First-principles data

With DFT-r2SCAN, we obtain for Ir3Pt4Cu (P4/mmm) an energy of formation of 0.06 eV per atom. Calculations on tetragonal MnCu₄ZnInGa (P4/mmm) with WC (remark: doubtful: it includes the strain energy of another functional's geometry) yield an energy of formation of -0.02 eV per atom. Calculations on tetragonal PbCdS₂ (lead cadmium sulfide) (I4̄2d) with PET-MAD-S 1.6 (machine-learned potential) yield an energy of formation of -0.62 eV per atom. Calculations on cubic Co₅NiTe₈ (cobalt nickel telluride) (F4̄3m) with MACE-MPA-0 (machine-learned potential) yield an energy of formation of -0.20 eV per atom.